At the r²SCAN+rVV10 level, a (0001)-oriented surface of β-ZrNBr (Br termination above Zr, from the bulk band edges) shows an ionization energy of 6.38 eV. According to r²SCAN with HSE06 band edges, Al on Mg's site in Ca2Mg2GeSi (space group P4mm) (in the growth that favours it most) has a formation energy with Fermi level at valence band top (charge +1) of -0.11 eV and a formation energy with Fermi level at valence band top (charge 0) of 0.38 eV. According to r²SCAN, the (0001) surface of ilmenite-type MgGeO3 (space group R-3) (ending in Mg over 3 O) has an empty surface states below conduction bottom of 0.12 eV and a tensile surface stress averaged over directions of -2.0 N/m. At the r²SCAN with HSE06 band edges level, Zr substituting for La (Zr_La) in rhombohedral LaAlO₃ shows a transition level above valence band (+1/0) of 4.45 eV, a transition level below conduction band (+1/0) of 0.87 eV, a transition level above valence band (0/-1) of 5.29 eV and a transition level below conduction band (0/-1) of 0.02 eV. At the DD-RSH-CAM level, H in an interstitial position (Hᵢ) in BaMg₃(CO₃)₄ (space group R32) shows a transition level above valence band (+1/-1) of 5.64 eV and a transition level below conduction band (+1/-1) of 4.17 eV. According to r²SCAN+rVV10, a neutral In vacancy defect (Vac_In) in In₄Se₃S (space group P6₃mc) (Wyckoff position 2b at (1/3, 2/3, 0.33), in the In-rich limit) has a formation energy of 2.71 eV. At the HSE06 level, Ga substituting for Al neighboring a N vacancy defect (Ga_Al–Vac_N) in wurtzite AlN (remark: at or just beyond a band edge in HSE06) shows a transition level above valence band (-2/-3) of 5.83 eV and a transition level below conduction band (-2/-3) of -0.23 eV. At the r²SCAN level, a dilute Se dopant in lautite (CuAsS) (space group Pnma) (remark: it replaces S; with a chemical potential of -0.7 eV for the replaced atom) shows a heat of solution from its element of -0.47 eV. At the r²SCAN level, a (001)-oriented surface of CoAl₂Si₂ (space group C2/m) (Si termination above Al) shows an outer atoms move out from slab middle (Si) of 0.06 Å. At the r²SCAN level, a (010)-oriented surface of MgH₂Se₂O₈ (space group P2₁/c) (a half layer of O termination above Se, O, a half layer of O, O, H, Mg, H, O, 2 O, O, Se, Se, O, 2 O and O, from the bulk band edges) shows an electron affinity of 5.74 eV. At the r²SCAN+rVV10 with HSE06 band edges level, a Sb vacancy defect (Vac_Sb) in Ga₂SbAs (space group I4̄2d) (under the most favorable growth conditions for the defect) shows a formation energy with Fermi level at valence band top (charge -3) of 4.16 eV. According to HSE06, a (010)-oriented surface of gamma-LiIO₃ (O termination above O, from the bulk band edges) has an electron affinity of 3.12 eV. According to HSE06, N substituting for O neighboring Sb substituting for Sn (N_O–Sb_Sn) in rutile SnO₂ (space group P4₂/mnm) has a metastable transition level above valence band (+5/+4) of 0.67 eV, a metastable transition level below conduction band (+5/+4) of 2.17 eV, a metastable transition level above valence band (+4/+3) of 0.27 eV, a metastable transition level below conduction band (+4/+3) of 2.57 eV, a metastable transition level above valence band (+3/+2) of 0.86 eV and a metastable transition level below conduction band (+3/+2) of 1.98 eV. According to HSE06, interstitial H in MgCd3O4 (space group Pmmm) has a transition level above valence band (+1/0) of 1.29 eV and a transition level below conduction band (+1/0) of 0.00 eV. At the HSE06 level, As substituting for N neighboring C substituting for N (As_N–C_N) in hexagonal GaN (remark: the host may rearrange around C_N(+3)) shows a binding energy (positive if they attract) (Fermi level at the valence band's top) of 1.21 eV. At the DD-RSH-CAM level, Cd substituting for Rb (Cd_Rb) in rock salt RbH (space group Fm3̄m) shows a transition level above valence band (+1/-1) of 4.06 eV and a transition level below conduction band (+1/-1) of 1.67 eV. According to r²SCAN, a (101)-oriented surface of HgCd₄O₅ (space group C2/m) (HgCd₄O₅ termination above HgCd₄O₅) has a surface energy of 0.72 J/m2. At the HSE06 level, a Sb vacancy defect (Vac_Sb) in orthorhombic Sb₂S₃ (4c position, (x, y, z) = (0.03, 0.25, 0.17)) shows a transition level above valence band (+3/+1) of 0.26 eV, a transition level below conduction band (+3/+1) of 1.58 eV, a transition level above valence band (+1/-3) of 0.89 eV and a transition level below conduction band (+1/-3) of 0.94 eV. According to HSE06, Li substituting for Cd (Li_Cd) in stannite Cu₂CdSnSe₄ has a transition level above valence band (0/-1) of 0.04 eV and a transition level below conduction band (0/-1) of 0.57 eV. According to HSE06, a random alloy of Sc2S1.1Se1.9 (space group Fddd) has a calculated band gap of 1.59 eV. At the r²SCAN level, the (120) surface of Ni3PdSi4 (space group Pmm2) (ending in Ni3PdSi4 over Ni3PdSi4) shows an outer atoms move out from slab middle (Ni) of -0.08 Å and an outer atoms move out from slab middle (Pd) of 0.02 Å. According to r²SCAN+U, a neutral O vacancy in Ni2V2O7 (space group P21/c) (site 4e at 0.32 0.63 0.65, O-rich) has a change of net moment of 2 μB. At the r²SCAN with HSE06 band edges level, N on S's site in Zn4Se3S (space group P-43m) (in the growth that favours it most) shows a formation energy with Fermi level in mid gap of 1.59 eV. At the HSE06 level, the (10-1) surface of BaSn2O2(OH)2 (space group P21/m) (ending in H (out of OH) over O (out of OH) and H, from the bulk band edges) shows an ionization energy of 4.49 eV. At the r²SCAN+rVV10 level, Bi₂OSCl₂ (space group Pmc2₁) shows a formation energy of -1.09 eV/atom. According to r²SCAN, a (010)-oriented surface of TlCuHfS₃ (space group Cmcm) (Tl termination above 2 S) has a calculated gap at face of 1.05 eV. According to r²SCAN, the (100) surface of Ti2Ni (space group Fd-3m) (ending in 2 Ni over 2 Ti) has a work function of 3.99 eV. According to r²SCAN with HSE06 band edges, Mg on Dy's site in DyOF (space group R-3m) (remark: further charges may be stable) has a zero phonon line (electron capture at charge 0) of 5.04 eV, a relaxation energy (electron capture at charge 0) of 1.40 eV, a mean phonon energy (electron capture at charge 0) of 43 meV, a lower bound on the Huang Rhys factor (electron capture at charge 0) of 32.2, a classical barrier to nonradiative capture (electron capture at charge 0) of 2.37 eV and an emission peak if radiative (electron capture at charge 0) of 3.64 eV. According to r²SCAN+rVV10 with HSE06 band edges, Li in an interstitial position (Liᵢ) in 1T-TiS₂ (under the most favorable growth conditions for the defect) has a formation energy with Fermi level at valence band top (charge +1) of -0.51 eV and a formation energy with Fermi level at valence band top (charge 0) of 0.11 eV. At the r²SCAN level, a (110)-oriented surface of ZnTa₂O₆ (space group Imm2) (a half layer of O termination above O and Ta) shows an outer atoms move out from slab middle (O) of 0.36 Å. At the DD-RSH-CAM level, Se vacancy in 2H-WSe2 (space group P63/mmc) shows a zero phonon line (hole capture at charge -1) of 1.19 eV, a relaxation energy (hole capture at charge -1) of 0.12 eV, a mean phonon energy (hole capture at charge -1) of 17 meV, a lower bound on the Huang Rhys factor (hole capture at charge -1) of 7.0, a classical barrier to nonradiative capture (hole capture at charge -1) of 2.37 eV and an emission peak if radiative (hole capture at charge -1) of 1.07 eV. According to HSE06, a (101̄)-oriented surface of double perovskite Nd₂CoMnO₆ (O termination above O, O and Nd₂CoMn, from the bulk band edges) (remark: 4f levels left out) has an ionization energy of 6.08 eV.